Within DFT (PBEsol), ZnSnO₃ (zinc metastannate) [R32, No. 155] is found to have a harmonic average of the effective mass of holes over crystal directions of 1.653 m_e.
Within DFT (PBEsol), LaPd₂Si [R-3m, No. 166] is found to have a density of states N(E) averaged over approximately EF ± 0.2 eV of 0.518 states/eV per atom and an average vF of 5.720 10⁵ m/s.